formula; system; method; remark; initial-state O 1s binding-energy shift (relative to its element's mean in the defect-free film) [eV]; initial-state O 1s binding-energy shift (relative to the same atom without the defect) [eV]
amorphous oxide of Ga and Zn in the atomic ratio 1:1; "O atom (bonded to 1 Ga and 3 Zn; 2.71 Å from the defect) at interstitial H (charge +1; as a hydroxyl; nearest metals Zn at 2.5 Å, Ga at 2.5 Å, Zn at 2.5 Å, Zn at 2.6 Å and Ga at 2.8 Å)"; r2SCAN meta-GGA; "not checked against measurements; a learned potential made the glass; includes a lasting rearrangement of the glass; without the cell's charged background, about 0.2 eV higher per unit of positive charge; with the core hole its sign may differ"; 0.29; 0.34
amorphous multicomponent oxide with In, Ga and Zn cations in a mole ratio of 10:1:1; "O atom (bonded to 2 In and 1 Ga; to 3 In and 1 Ga without the defect; 3.21 Å from the defect) at an O vacancy holding two H (charge +2; as one H on metal and a hydroxyl; the missing O was bonded to 2 Ga and 1 Zn; nearest metals Ga at 1.8 Å, Zn at 1.9 Å, Ga at 2.8 Å, Ga at 3.2 Å and In at 3.5 Å)"; r2SCAN meta-GGA; "not checked against measurements; a learned potential made the glass; without the cell's charged background, about 0.2 eV higher per unit of positive charge; with the core hole its sign may differ"; -0.47; -0.28
amorphous In-Zn oxide (In:Zn = 5:1); "O atom (bonded to 2 In and 1 Zn; 3.63 Å from the defect) at an O vacancy holding one H (charge +1; as H on metal; the missing O was bonded to 4 In; nearest metals In at 2.0 Å, In at 2.4 Å, In at 2.5 Å, In at 2.7 Å and Zn at 3.1 Å)"; r2SCAN meta-GGA; "not checked against measurements; a learned potential made the glass; without the cell's charged background, about 0.2 eV higher per unit of positive charge; with the core hole its sign may differ"; 0.35; -0.04
amorphous multicomponent oxide with In, Ga and Zn cations in a mole ratio of 2:1:3; "O atom (bonded to 1 In, 1 Ga and 2 Zn; 2.54 Å from the defect) at an O vacancy holding two H (charge 0; as two H on metals; the missing O was bonded to 3 In and 1 Zn; nearest metals In at 2.0 Å, Zn at 2.3 Å, In at 2.5 Å, In at 2.5 Å and Zn at 2.6 Å)"; r2SCAN meta-GGA; "not checked against measurements; a learned potential made the glass; with the core hole its sign may differ"; -0.65; -0.39
amorphous oxide of In and Zn in the atomic ratio 2:1; "O atom (bonded to 2 In and 2 Zn; 2.83 Å from the defect) at an O vacancy with one H 3.8 Å away (charge -1; as H on metal; the missing O was bonded to 3 In and 1 Zn; the metals nearest to the vacant site are Zn at 1.8 Å, In at 1.8 Å, In at 2.2 Å, Zn at 2.9 Å and In at 3.2 Å)"; r2SCAN meta-GGA; "not checked against measurements; a learned potential made the glass; it may ionize in a larger cell; metals trap two of the electrons, and in HSE06 such forms are almost never as stable as charge +1; without the cell's charged background, about 0.2 eV higher per unit of positive charge; with the core hole its sign may differ"; 0.51; 0.18
amorphous multicomponent oxide with In, Ga and Zn cations in a mole ratio of 1:4:1; "O atom (bonded to 1 In, 1 Ga and 1 Zn; 3.44 Å from the defect) at an O vacancy (charge +2; the missing O was bonded to 1 In, 1 Ga and 1 Zn; nearest metals Zn at 2.2 Å, In at 2.4 Å, Ga at 2.7 Å, Ga at 3.2 Å and Ga at 3.8 Å)"; r2SCAN meta-GGA; "not checked against measurements; a learned potential made the glass; without the cell's charged background, about 0.2 eV higher per unit of positive charge; with the core hole its sign may differ"; 0.12; 0.28
amorphous In-Zn oxide (In:Zn = 1:2); "O atom (bonded to 2 In and 2 Zn; 3.36 Å from the defect) at interstitial H (charge -1; as a hydroxyl; nearest metals Zn at 2.5 Å, In at 2.8 Å, Zn at 2.9 Å, Zn at 3.1 Å and In at 3.1 Å)"; r2SCAN meta-GGA; "not checked against measurements; a learned potential made the glass; it may ionize in a larger cell; metals trap two of the electrons, and in HSE06 such forms are almost never as stable as charge +1; without the cell's charged background, about 0.2 eV higher per unit of positive charge; with the core hole its sign may differ"; -0.38; 0.14
amorphous oxide of In and Ga in the atomic ratio 2:1; "O atom (bonded to 2 In and 1 Ga; 2.68 Å from the defect) at interstitial H (charge -1; as a hydroxyl; nearest metals Ga at 2.3 Å, Ga at 2.4 Å, In at 2.6 Å, In at 2.8 Å and Ga at 3.0 Å)"; r2SCAN meta-GGA; "not checked against measurements; a learned potential made the glass; it may ionize in a larger cell; metals trap two of the electrons, and in HSE06 such forms are almost never as stable as charge +1; includes a lasting rearrangement of the glass; without the cell's charged background, about 0.2 eV higher per unit of positive charge; with the core hole its sign may differ"; -0.72; -0.16
amorphous In-Ga-Zn oxide (In:Ga:Zn = 2:1:2); "O atom (bonded to 3 In and 1 Zn; 3.32 Å from the defect) at interstitial H (charge -1; as a hydroxyl; nearest metals In at 2.6 Å, Zn at 2.6 Å, Zn at 2.6 Å, In at 2.7 Å and In at 2.8 Å)"; r2SCAN meta-GGA; "not checked against measurements; a learned potential made the glass; it may ionize in a larger cell; metals trap two of the electrons, and in HSE06 such forms are almost never as stable as charge +1; without the cell's charged background, about 0.2 eV higher per unit of positive charge; with the core hole its sign may differ"; 0.23; -0.29
amorphous multicomponent oxide with In, Ga and Zn cations in a mole ratio of 1:3:2; "O atom (bonded to 1 In, 2 Ga and 1 Zn; to 1 In, 1 Ga and 1 Zn without the defect; 3.70 Å from the defect) at an O vacancy holding one H (charge -1; as H on metal; the missing O was bonded to 2 Ga and 2 Zn; nearest metals Ga at 1.8 Å, Zn at 2.2 Å, Ga at 2.4 Å, Zn at 3.3 Å and Ga at 3.6 Å)"; r2SCAN meta-GGA; "not checked against measurements; a learned potential made the glass; metals trap two of the electrons, and in HSE06 such forms are almost never as stable as charge +1; without the cell's charged background, about 0.2 eV higher per unit of positive charge; with the core hole its sign may differ"; 0.17; 0.28
amorphous multicomponent oxide with In, Ga and Zn cations in a mole ratio of 3:1:1; "O atom (bonded to 3 In and 1 Ga; 3.01 Å from the defect) at an O vacancy (charge +2; the missing O was bonded to 3 In and 1 Zn; nearest metals In at 2.2 Å, In at 2.4 Å, Zn at 2.7 Å, In at 2.7 Å and Zn at 2.9 Å)"; r2SCAN meta-GGA; "not checked against measurements; a learned potential made the glass; without the cell's charged background, about 0.2 eV higher per unit of positive charge; with the core hole its sign may differ"; 0.48; 0.17
amorphous In-Ga oxide (In:Ga = 1:5); "O atom (bonded to 3 Ga; 3.58 Å from the defect) at interstitial H (charge +1; as a hydroxyl; nearest metals Ga at 2.4 Å, Ga at 2.5 Å, Ga at 2.9 Å, In at 3.0 Å and Ga at 3.1 Å)"; r2SCAN meta-GGA; "not checked against measurements; a learned potential made the glass; includes a lasting rearrangement of the glass; without the cell's charged background, about 0.2 eV higher per unit of positive charge; with the core hole its sign may differ"; -0.10; 0.23